Computed values

| Crystal | System | Functional | Remark | Result |
|---|---|---|---|---|
| alpha-quartz SiO$_2$ | N on the O site paired with N on the O site, charge +1, spin 1/2, about C1 symmetry, nucleus: N with 1 N at 1.38 Å and 2 Si at 1.81 to 1.87 Å, part of the defect and with the most spin | PBEsol on HSE06 geometries | - | ¹⁴N isotropic hyperfine coupling constant 12.2 MHz; ¹⁴N dipolar HFCC A$_{dip}$ (A∥ = A$_{iso}$ + 2A_dip) 22.7 MHz; e²Qq/h (¹⁴N) 3.82 MHz; Voronoi spin population of the atom 0.432 electrons |
| free-standing 1T-PtSe$_2$ monolayer with Ru at the Pt site | - | HSE | such sites, shapes and spins missed their lab check | nearest-neighbor Ru–Se distance in charge state -1 2.51 Å; Bader charge of Ru for the defect in charge state -1 0.59 e; total magnetic moment (spin only) in charge state -2 0.0 Bohr magnetons; nearest-neighbor Ru–Se distance in charge state -2 2.49 Å; Bader charge of Ru for the defect in charge state -2 0.41 e |
| one Ru atom on free-standing monolayer 1H-WS2 with one W vacancy | - | r2SCAN+rVV10 | this method missed its lab check | E$_{bind}$ at the most favourable binding site, free-atom reference, positive when bound 10.43 eV; relative energy of the permeation transition state (reference: isolated atom) -5.30 eV; lowest-energy-site energy with respect to bulk ruthenium -3.76 eV; transition-state energy for passing through the sheet, relative to bulk Ru 1.37 eV; energy of the most strongly bound site measured from the adatom state on the pristine sheet -7.90 eV; transition-state energy for passing through the sheet, relative to an adatom on the pristine sheet -2.78 eV |
| reaction Ru(MeCp)* + H* → Ru* + MeCpH* on Ru(0001) | MeCpH: 1-methylcyclopentadiene | rev-vdW-DF2 | this method puts whole depositions too far uphill | surface reaction energy ΔE, each adsorbate in its own cell 0.70 eV |
| B27 TiSi | single-crystalline, (101) top surface, in-plane current with I ⟂ [010], specularity parameter p = 0 at all surfaces | r2SCAN + a Boltzmann size-effect model | not checked against measurements; its bulk resistivity comes from a calculation that missed its lab check | electrical resistivity as a 5 nm thin film at 295 K 51.8 micro-ohm cm; electrical resistivity as a 10 nm thin film at 295 K 37.3 micro-ohm cm; electrical resistivity as a 20 nm thin film at 295 K 29.0 micro-ohm cm |
| monoclinic HfO$_2$ | Mn on the Hf site, charge -1, spin 2, about C1 symmetry, nucleus: O with 3 Hf at 2.06 to 2.11 Å, 2.72 Å from the atom with the most spin | r2SCAN on HSE06 geometries | in a test radical the isotropic part was over 25% off the all-electron value | ¹⁷O isotropic hyperfine coupling constant -2.56 MHz; uniaxial hyperfine constant b of the oxygen-17 nucleus (A∥ = a + 2b) -1.09 MHz |
| free-standing 1T-HfSe$_2$ monolayer with Sn at the Hf site | - | HSE | such sites, shapes and spins missed their lab check | total magnetic moment (spin only) in charge state 0 0.0 Bohr magnetons; nearest-neighbor Sn–Se distance in charge state 0 2.70 Å; Bader charge of Sn for the defect in charge state 0 1.44 e; total magnetic moment (spin only) in charge state -1 1 Bohr magnetons; nearest-neighbor Sn–Se distance in charge state -1 2.76 Å; Bader charge of Sn for the defect in charge state -1 1.26 e |
| gaseous GeI4 | name: germanium tetraiodide | r2SCAN-D4//ωB97X-D3(BJ) | not checked against measurements | adiabatic ionization energy (rearranged cation) 8.94 eV; adiabatic electron affinity EA_ad 2.88 eV |